First-principles data

Task: estimate the MACE-MPA-0 (machine-learned potential) result for TaCrP$_{2}$ (P3m1, No. 156) (remark: without LO-TO splitting).
Answer: highest phonon wavenumber at q = 0 (without LO–TO splitting) 322 cm^-1

Q: What does r2SCAN give for a sheet of CdBr$_{2}$?
A: The in-plane ⟨Y$_{2D}$⟩ is 26.14 N/m.

Task: estimate the r2SCAN result for Ga$_{3}$N$_{2}$P (P3m1, No. 156) ((0001) biaxial strain, ε = -2%).
Answer: near-Fermi-level density of states (DOS, window half-width ≈ 0.4 eV) 0.056 states/eV per atom

Task: estimate the PBEsol+D3(BJ) result for In$_{2}$GaAlO$_{6}$ (P-6m2, No. 187).
Answer: directional harmonic mean hole mass ⟨1/m$_{h}$*⟩⁻¹ 1.767 m_e

Task: estimate the PBE result for beta-Si$_{3}$N$_{4}$ (uniaxially strained by +3% along [11-20]).
Answer: uniaxial stress σ (positive in tension) 9.579 GPa

Task: estimate the PBEsol result for HfZrSn2O8 (Pm) (on the lattice of HfZrTi2O8).
Answer: mean nearest-neighbour (NN) spacing 1.972 Å and average distance from the Sn site to its 5 nearest neighbors 2.018 Å

Task: estimate the PBE result for Sc2VRhSi3 (Pnma).
Answer: E$_{form}$ -0.78 eV per atom

Q: What does rev-vdW-DF2 give for WMoTe$_{4}$ (P-6m2, No. 187)?
A: The lowest ω$_{opt}$(Γ) (< 0 if imaginary) is 23.72 cm^-1.

Task: estimate the r2SCAN result for Hf$_{2}$WMo$_{3}$N$_{6}$ (P3m1, No. 156) (6 GPa).
Answer: mean atomic volume 10.4 Å3/atom

Task: estimate the PBEsol result for AuAgHg$_{2}$ (Fm-3m, No. 225) (cell parameters taken from AuAgGa$_{2}$).
Answer: calculated VBM–CBM gap 0.00 eV

Task: estimate the PBEsol result for VO$_{2}$ (P2$_{1}$/c, No. 14) (cell parameters taken from HfO$_{2}$) (remark: doubtful).
Answer: max. atomic spin moment m$_{s}$ 0.784 μ_B

Q: What does PBE give for HfNF (F-43m, No. 216)?
A: The lowest ω$_{opt}$(Γ) (< 0 if imaginary) is 265.0 cm^-1.

Task: estimate the GFN1-xTB (tight binding) result for ZrTi4N5 (I4/m).
Answer: mean atomic volume 9.3 Å3/atom

Task: estimate the PET-OMAD-S+D3(BJ) (machine-learned potential) result for Ge$_{3}$Si$_{3}$N$_{8}$ (Pm, No. 6) (uniaxially strained by -1.5% along [100]).
Answer: mean atomic volume 11.2 Å3/atom

Q: What does PET-OMat-S (machine-learned potential) give for ZnGa$_{2}$Se$_{4}$ (Aem2, No. 39)?
A: The total energy with respect to the I-4-ordered phase is 10.85 meV/atom.

Q: What does PBE give for GeSi$_{2}$O$_{6}$ (C2, No. 5) (uniaxially strained by -1.5% along [001])?
A: The longest center-to-vertex distance in the Ge coordination polyhedron is 1.753 Å and the strain averaged over the two transverse directions is 0.340 %.